First-principles data

- interstitial N segregated to the tetragonal MoSi2(110)/TiN(111) interface with Ti termination of the TiN, one solute atom per 0.71 nm², matched at 4:9 surface cells, rotated by 0.1°, TiN strained by 0.9% and 0.6%: RPBE (remark: not checked against measurements; an idealized interface, with no sites tried inside the TiN) segregation energy at the most stable site, relative to an interstitial site in bulk MoSi2 (negative = favourable) -3.37 eV
- interstitial H at the coincidence interface of tetragonal MoSi2(110) with bcc Ta(110), one solute atom per 1.06 nm², matched at 3:7 surface cells, rotated by 24.7°, Ta strained by 1.4% and -3.1%: r²SCAN (remark: not checked against measurements; an idealized interface, with no sites tried inside the Ta) segregation energy at the most stable site, relative to an interstitial site in bulk MoSi2 (negative = favourable) -1.68 eV